{"compound": "triclinic TeSe5", "space_group": "P1, #1", "method": "PET-OMAD-S+D3(BJ) (machine-learned potential)", "remark": "doubtful", "mixing energy relative to Te and Se in the P3121 structure [meV/atom]": 0.813}
{"compound": "triclinic Te7Se2", "space_group": "P1, #1", "method": "PBE", "remark": "doubtful: the cell and its end members may not have kept one structure", "mixing energy relative to Te and Se in the P3121 structure [meV/atom]": -4.605}
{"compound": "Te2Se", "space_group": "P1", "method": "LAK", "remark": "doubtful: it includes the strain energy of another functional's geometry", "mixing energy relative to Te and Se in the P3121 structure [meV/atom]": 1.258}
{"compound": "TeSe3", "space_group": "P3121", "method": "r2SCAN+D3(BJ)-ATM", "remark": "doubtful: it relaxed to a cell whose proportions differ from the given one's by over 8%", "mixing energy relative to Te and Se in the P3121 structure [meV/atom]": 10.99}